Calculated properties

## MnTa2B2 (Immm, No. 71)
r2SCAN results
permittivity at 633 nm (ε1): 0.58
permittivity at 633 nm (ε2): 22

## V3Ti3N (Fd-3m, No. 227)
r2SCAN results
permittivity at 633 nm (ε1): 2.5
permittivity at 633 nm (ε2): 32

## Sc4Sb2N (I4/mmm)
r2SCAN results
permittivity at 633 nm (ε1): 3.5
permittivity at 633 nm (ε2): 6.5

## Gd3N2S (P-3m1, No. 164)
r2SCAN results
permittivity at 633 nm (ε1): 2.0
permittivity at 633 nm (ε2): 2.1